Computed values

According to PBEsol, Fe substituting for Ir in Ti3IrO (space group I4/mcm) (1 in 8) has an average DOS within approximately ±0.4 eV of the Fermi level of 0.767 states/eV per atom.
At the r²SCAN+SOC level, O<sub>5</sub>PW (space group No. 15) (remark: doubtful: it relaxed to a cell whose proportions differ from the given one's by over 8%) shows an average DOS within approximately ±0.4 eV of the Fermi level of 0.379 states/eV per atom.
According to HISS, the (110) surface of Co2Pt2Cu (space group Imm2) (8.5 Å film) (remark: doubtful: it includes the strain energy of another functional's geometry) has a surface energy γ of 1.4 J m-2.
At the PBEsol level, O<sub>3</sub>SnZr (space group No. 99) shows an electron effective mass m* of 0.33 mₑ.
According to PBEsol+SOC, Li3Ce2C4O12F (space group P63/mmc) has an average DOS within approximately ±0.4 eV of the Fermi level of 0.723 states/eV per atom, a max. atomic spin moment m<sub>s</sub> of 0.892 μ_B and a maximum absolute local orbital moment of 1.046 μ_B.
According to r²SCAN+rVV10, Ni2InGa2 (space group P-3m1) has a calculated bandgap of 0.0 eV.
At the HSE06 level, GaAl3InBP6 (space group Cm) shows an average nearest-neighbor distance around Al (CN = 4) of 2.362 angstrom and an average nearest-neighbor distance around In (CN = 4) of 2.468 angstrom.
According to HSE12, Ga substituting for Si in ScSi (space group Pnma) (1 in 16) has an average DOS within approximately ±0.4 eV of the Fermi level of 0.328 states/eV per atom.
According to r²SCAN+rVV10, Nb4Co3Rh (space group Fmm2) has a calculated bandgap of 0.0 eV.
At the r²SCAN+rVV10 level, a LaNi<sub>2</sub>Zn<sub>5</sub>(010) slab (space group No. 71) (t<sub>film</sub> = 10.8 Å) shows a surface energy γ of 1.5 J m-2.
At the SOGGA level, O incorporated on the N sublattice (next to 4 Sc and 2 Y) in InN<sub>6</sub>Sc<sub>3</sub>Y<sub>2</sub> (space group No. 10) (1/12 substitution) (remark: doubtful: it includes the strain energy of another functional's geometry) shows an energy of substitution of -2.8 eV.
According to r²SCAN+D3(BJ), a neutral Nb vacancy defect in Nb<sub>2</sub>S<sub>8</sub>TaW (space group No. 44) (vs. pure elements, 24 atoms/cell) has an E<sub>form</sub> of 6.1 eV.
According to r2SCAN, a double perovskite Ca<sub>2</sub>FeO<sub>6</sub>Os(010) slab (t<sub>film</sub> = 8.3 Å) (remark: doubtful: the run may have ended in a false, metastable or unconverged electronic or spin state) has an ionization energy of 4.9 eV.
According to DSH, Si substituting for Ga (site 1 of 3) in In3Ga3Al2P8 (space group Pm) (1 in 6) (remark: doubtful) has a cell spin magnetic moment of 0.000 μ_B and a max. atomic spin moment m<sub>s</sub> of 0.000 μ_B.
According to LDA, RbKCu2H4 (space group F-43m) has a volume per atom of 13 Å3/atom.
At the PET-OMat-S (machine-learned potential) level, the (11-20) surface of La2Pt3NiIn2 (space group P3m1) (4.6 Å film) shows a surface energy γ of 0.8 J m-2.
At the r2SCAN level, Au incorporated on the Cr sublattice in Cr<sub>3</sub>Ge (space group No. 223) (1/24 substitution) shows a length of lattice vector a of 4.580 angstrom, a mean distance between the dopant and its 14 nearest neighbours of 2.724 angstrom and a volumetric strain based on volume per atom of 2.229 %.
At the r2SCAN level, Si incorporated on the Ga sublattice in ordered Sc<sub>0.75</sub>Ga<sub>0.25</sub>N (space group No. 12) (1/4 substitution) shows an energy of substitution of 0.0 eV.
At the HSE06 level, a Cu<sub>4</sub>GaTe<sub>5</sub>(11-20) slab (space group No. 160) (t<sub>film</sub> = 4.2 Å) (remark: doubtful: it includes the strain energy of another functional's geometry) shows a surface energy γ of 0.2 J m-2.
According to PBEsol, a tin ditelluride(0001) slab (space group No. 164) (t<sub>film</sub> = 5.7 Å) has a vacuum work function of 5.5 eV.
According to HSE06, Ga incorporated on the Zn sublattice in ilmenite-type zinc metatitanate (1/8 substitution) has a cell spin magnetic moment of 1 μ_B and a max. atomic spin moment m<sub>s</sub> of 0.117 μ_B.
At the LDA level, an AuNi<sub>2</sub>Zn(100) slab (space group No. 59) (t<sub>film</sub> = 4.2 Å) shows an average DOS within approximately ±0.2 eV of the Fermi level of 1.446 states/eV per atom.
At the r²SCAN-L level, Ge incorporated on the Ga sublattice in Ga<sub>2</sub>InMg<sub>9</sub> (space group No. 123) (1/8 substitution) shows an average DOS within approximately ±0.4 eV of the Fermi level of 0.394 states/eV per atom.
At the r²SCAN+D3(BJ) level, a Ga<sub>2</sub>IrO<sub>6</sub>(100) slab (space group No. 58) (t<sub>film</sub> = 9.0 Å) shows a surface energy γ of 1.0 J m-2.
At the r2SCAN level, Se incorporated on the O sublattice in antiperovskite rubidium auride oxide (1/7 substitution) shows a mean distance between the dopant and its 6 nearest neighbours of 3.270 angstrom and a volumetric strain based on volume per atom of 2.854 %.
At the r2SCAN level, Co<sub>7</sub>Ge<sub>6</sub>Ti<sub>4</sub> (space group No. 229) shows an average DOS within approximately ±0.4 eV of the Fermi level of 0.742 states/eV per atom.
At the PBEsol level, an Al<sub>2</sub>Au<sub>5</sub>Zn<sub>2</sub>(001) slab (space group No. 12) (t<sub>film</sub> = 10.4 Å) (remark: doubtful: the cells may differ in a second way, such as a distortion that only some of them made, so their differences needn't come from the stated change) shows a surface energy γ of 0.8 J m-2.
At the HSE06 level, a BiCaIO<sub>2</sub>(100) slab (space group No. 107) (t<sub>film</sub> = 6.0 Å) shows an electron affinity of 3.2 eV.
According to PBEsol, AgBi3Te4 (space group I4/mmm) has a volume per atom of 31 Å3/atom.
According to BEEF-vdW, an ordered PbSe<sub>0.8</sub>Te<sub>0.2</sub>(100) slab (space group No. 71) (t<sub>film</sub> = 8.7 Å) has a calculated lowest direct band-gap energy E<sub>dir</sub> of 0.860 eV.
According to HSE06, a neutral V-on-Ga antisite in VRh2Ga (space group P4/mmm) (32-atom cell, from the pure elements) (remark: doubtful: it includes the strain energy of another functional's geometry) has an E<sub>form</sub> of 0.8 eV.
At the optB88-vdW level, a CaIrNiP<sub>2</sub>(100) slab (space group No. 119) (t<sub>film</sub> = 7.9 Å) shows a vacuum work function of 3.8 eV.